PBE predicts that a neutral H interstitial in LaSb2 in Cmce (24-atom cell, Sb-rich) (remark: doubtful) has an E<sub>f</sub> of 0.23 eV. LDA predicts that a neutral Br interstitial in FeBr3 in R-3 (32-atom cell, Br-rich) (remark: doubtful: it includes the strain energy of another functional's geometry) has an E<sub>f</sub> of 0.13 eV. revPBE gives a neutral Li interstitial in Ti5SiN8 in I-4 (28-atom cell, from the pure elements) (remark: doubtful: it includes the strain energy of another functional's geometry) an E<sub>f</sub> of 0.22 eV. rev-vdW-DF2 gives a neutral Se-on-Te antisite (6-fold site) in PbGe2SeTe2 in P3m1 (24-atom cell, from the pure elements) an E<sub>f</sub> of -0.21 eV. PBE predicts that a neutral phosphorus vacancy defect (site 2 of 3) in a sheet of SiP (36-atom cell, Si-rich) (remark: doubtful) has an E<sub>f</sub> of 2.02 eV. PBE gives a neutral Hf vacancy in CuHf2Sb3 in P-4m2 (24-atom cell, from the pure elements) an E<sub>f</sub> of 2.33 eV. PBEsol gives a neutral O vacancy (site 2 of 4) in Mg4HfTiO8 in P2221 (28-atom cell, from the pure elements) an E<sub>f</sub> of 6.46 eV. LDA predicts that a neutral Zr interstitial in HfZr4C2N3 in Cm (30-atom cell, from the pure elements) (remark: doubtful: it includes the strain energy of another functional's geometry) has an E<sub>f</sub> of 9.03 eV. MEAM (force field) predicts that a neutral Ir interstitial in hcp Ir in P63/mmc (36-atom cell, from the pure elements) has an E<sub>f</sub> of 18.00 eV. LDA gives a neutral tungsten vacancy defect in WMoTe<sub>4</sub> in No. 51 (24-atom cell, from the pure elements) (remark: doubtful: it includes the strain energy of another functional's geometry) an E<sub>f</sub> of 2.81 eV. PET-OMat-S (machine-learned potential) predicts that a neutral germanium vacancy defect (site 4 of 7) in Sn<sub>5</sub>Ge<sub>11</sub> in No. 25 (32-atom cell, Sn-rich) has an E<sub>f</sub> of 1.51 eV. PBEsol predicts that a neutral platinum-on-silicon antisite (6-fold site) in Pt<sub>2</sub>Si<sub>3</sub> in No. 194 (30-atom cell, Si-rich) has an E<sub>f</sub> of 1.86 eV. SCAN predicts that a neutral indium-on-lithium antisite in InLiO in No. 123 (under -1.5% of biaxial strain in the (001) plane (on the ordered crystal's own axes), 24-atom cell, from the pure elements) (remark: doubtful: the cell isn't fully relaxed) has an E<sub>f</sub> of 1.68 eV. LDA predicts that a neutral molybdenum vacancy defect (next to 3 S and 3 Te) in Mo<sub>2</sub>STe<sub>3</sub> in No. 156 (24-atom cell, from the pure elements) (remark: doubtful: it includes the strain energy of another functional's geometry) has an E<sub>f</sub> of 3.92 eV. MACE-MPA-0 (machine-learned potential) gives a neutral magnesium vacancy defect in MgZn<sub>2</sub>O<sub>3</sub> in No. 119 (under -2.4% of biaxial strain in the (001) plane, 30-atom cell, from the pure elements) an E<sub>f</sub> of 6.68 eV. PET-OMat-S (machine-learned potential) gives a neutral Se vacancy (site 2 of 3) in In2Ga2SSe3 in P3m1 (32-atom cell, from the pure elements) (remark: doubtful: it includes the strain energy of another functional's geometry) an E<sub>f</sub> of 2.73 eV. PBE+D3(BJ) predicts that a neutral Sb vacancy (site 2 of 4) in Sb4Se3Te3 in P1 (30-atom cell, from the pure elements) (remark: doubtful) has an E<sub>f</sub> of 1.44 eV. MACE-MPA-0 (machine-learned potential) predicts that a neutral oxygen interstitial in MgZn<sub>4</sub>O<sub>5</sub> in No. 8 (30-atom cell, from the pure elements) has an E<sub>f</sub> of 1.46 eV. PBEsol gives a neutral tin-on-palladium antisite (next to 3 Ag, 3 Pd and 5 Sn) in Pd<sub>2</sub>AgSn<sub>2</sub> in No. 156 (30-atom cell, from the pure elements) an E<sub>f</sub> of 2.35 eV. PBE+D3(BJ) gives a neutral calcium vacancy defect in MgCu2-type CaAl<sub>2</sub> (24-atom cell, Ca-rich) (remark: doubtful: it includes the strain energy of another functional's geometry) an E<sub>f</sub> of 2.62 eV. SevenNet-l3i5 (machine-learned potential) gives neutral oxygen at an interstitial site in merenskyite (PdTe<sub>2</sub>) (27-atom cell, Pd-rich) (remark: doubtful) an E<sub>f</sub> of -0.43 eV. LDA gives a neutral tellurium-on-selenium antisite in Cd<sub>2</sub>SeTe in No. 115 (32-atom cell, from the pure elements) (remark: doubtful: it includes the strain energy of another functional's geometry) an E<sub>f</sub> of 0.21 eV. MACE-MPA-0 (machine-learned potential) predicts that a neutral aluminum-on-scandium antisite in ScGa<sub>2</sub>AlO<sub>6</sub> in No. 146 (40-atom cell, from the pure elements) has an E<sub>f</sub> of 1.24 eV. PBE+rVV10L gives a neutral silicon vacancy defect (site 1 of 2) in HfZrSi<sub>2</sub>O<sub>8</sub> in No. 119 (36-atom cell, from the pure elements) (remark: doubtful: it includes the strain energy of another functional's geometry) an E<sub>f</sub> of 14.79 eV. r2SCAN predicts that a neutral nitrogen vacancy defect (next to 3 Mo and 3 W) in WMo<sub>3</sub>N<sub>4</sub> in No. 164 (32-atom cell, from the pure elements) has an E<sub>f</sub> of 1.32 eV. PBEsol gives a neutral nitrogen vacancy defect (site 2 of 3) in GaAl<sub>5</sub>N<sub>3</sub>As<sub>3</sub> in No. 156 (48-atom cell, from the pure elements) an E<sub>f</sub> of 2.96 eV. AM05 gives a neutral selenium vacancy defect in GeSc<sub>2</sub>SeTe<sub>3</sub> in No. 44 (35-atom cell, from the pure elements) (remark: doubtful: it includes the strain energy of another functional's geometry) an E<sub>f</sub> of 2.41 eV. SevenNet-0 (machine-learned potential) predicts that a neutral lithium vacancy defect (site 1 of 2) in Li<sub>2</sub>TaNbO<sub>6</sub> in No. 146 (40-atom cell, from the pure elements) has an E<sub>f</sub> of 4.34 eV. WC predicts that a neutral silver-on-sulfur antisite in Ag<sub>2</sub>GaAlS<sub>4</sub> in No. 82 (32-atom cell, from the pure elements) (remark: doubtful: it includes the strain energy of another functional's geometry) has an E<sub>f</sub> of 3.69 eV. r2SCAN predicts that a neutral tellurium-on-cadmium antisite in AgCd<sub>2</sub>AlTe<sub>4</sub> in No. 25 (32-atom cell, from the pure elements) has an E<sub>f</sub> of 2.16 eV. LDA gives neutral lithium at an interstitial site in hexagonal MoSi<sub>2</sub> (27-atom cell, Si-rich) (remark: doubtful: it includes the strain energy of another functional's geometry) an E<sub>f</sub> of 4.37 eV. PET-OMat-S+D3(BJ) (machine-learned potential) predicts that a neutral Bi vacancy (site 6 of 6) in Bi3TeSe2 in P3m1 (36-atom cell, from the pure elements) has an E<sub>f</sub> of 1.56 eV.